{"formula": "AsF4", "sg": "P1", "case": "at 1.5 GPa", "xc": "MACE-MPA-0+D3(BJ) (machine-learned potential)", "remark": "without LO-TO splitting", "ω_max(Γ) [cm-1]": 715}